Simulation summary

MnNi3GeO7 (P63) by PBE+U -> average volume per atom 10.7 Å3/atom
NiSr2TeO6 (I4/m), +1% uniaxial strain along [001], other dimensions held by GGA-PBE (remark: not the ground state) -> highest spin moment of any atom 1.550 Bohr magnetons, energy relative to the unstrained structure 0.739 meV/atom, uniaxial stress (+ tensile, − compressive) 1.794 GPa
AlCoY2O6 (Pmm2), on the lattice of Bi2CoAlO6 by rev-vdW-DF2 -> highest spin moment of any atom 2.832 Bohr magnetons
zeta-diniobium pentoxide by GGA-PBEsol (remark: doubtful: it includes the strain energy of another functional's geometry) -> E_f -2.73 eV per atom; vs experiment: Nb2O5 (phase not stated): formation enthalpy -462.96 kcal/mol (298 K)
NiCoTiSi6 (P3m1), at 7.5 GPa by revPBE -> theoretical energy band gap 0.00 eV
ST12 carbon by non-SCC DFTB (tight binding) -> GH 449.6 GPa, modulus of elasticity (Hill average) 970.2 GPa, total-energy difference E − E_R-3 130.7 meV/atom, Poisson's ratio (Voigt–Reuss–Hill average) 0.079, Vickers hardness HV from an empirical formula 67.89 GPa; vs experiment: C (cubic, Fd-3m): shear modulus 532.23 GPa (298 K, quasi-isotropic); C (diamond, Fd-3m): Young's modulus 1200 GPa (approximate value), Poisson's ratio 0.069 (CVD diamond), microindentation hardness 8000 kgf/mm² (50 g load)
Co2LaAs4 (Fddd) by GGA-PBE -> E_f -0.44 eV per atom
ReMo3S5Se3 (P3m1), +0.8% biaxial strain in the (0001) plane by PBE+D3(BJ) -> average volume per atom 18.4 Å3/atom
HfZr2N3 (P21/m) by PET-MAD-S 1.6 (machine-learned potential) -> bulk modulus 211 GPa
cadmium diiodide, 2D form, +1% biaxial strain in its plane by WC -> hole effective mass mh* harmonically averaged over directions 0.671 m₀
Tl3AsS3 (R3m), -1% biaxial strain in the (11-20) plane by GGA-PBEsol -> electron effective mass 0.30 m₀
Zn3InAlO6 (R3m), +2% uniaxial strain along [0001] by PET-MAD-S 1.6 (machine-learned potential) -> energy relative to the unstrained structure 2.978 meV/atom, uniaxial stress (+ tensile, − compressive) 4.198 GPa